Calculated properties

At the DFT-HSE06 level, a substitutional Al impurity at the Cd site (AlCd) in MgCdHg2Te4 (P-42m) (sublattice concentration 1/4) shows a computed max. energy gap near EF of 0.980 eV and a computed energy separation between the highest filled and lowest empty states of 0.000 eV.
At the HSE06+D3(BJ) level, Be2H3BO5 (P1) shows a computed max. energy gap near EF of 7.503 eV and a computed energy separation between the highest filled and lowest empty states of 7.503 eV.
According to DFT-r2SCAN, Sn substituting for Bi in a sheet of GeBiSbTe4 (1 in 4) has a computed max. energy gap near EF of 0.770 eV and a computed energy separation between the highest filled and lowest empty states of 0.000 eV.
According to r2SCANh, magnesium tetraboride (Pnma) has a computed max. energy gap near EF of 0.794 eV and a computed energy separation between the highest filled and lowest empty states of 0.794 eV.